Simulation summary

A surface Co atom (bonded to 9 Co, and to N of the adsorbate; 0.2 Å above the adsorbate-free surface's top heavy atom) beside reacted N2O (split into N2 (on Co) and O (on Co)) on clean Co(0001) (adsorbed at an areal density of 1.19/nm²) was studied in r²SCAN ΔSCF on r²SCAN+rVV10 geometries (remark: other products may be lower; about the mean of a spin-split line), where its core-level Co 2p3/2 binding-energy shift (relative to the substrate's own line) equals -0.06 eV, its initial-state part of the Co 2p3/2 shift (relative to the substrate's own line) equals -0.26 eV and its final-state (screening) part of the Co 2p3/2 shift (relative to the substrate's own line) equals 0.20 eV.